First-principles data

HSE06 gives CsKTeBr4I2 (I-4m2) (remark: doubtful: the cell and its end members may not have kept one structure) a mixing energy relative to Cs2TeBr4I2 and K2TeBr4I2 in the I4/mmm structure of 2.361 meV per atom.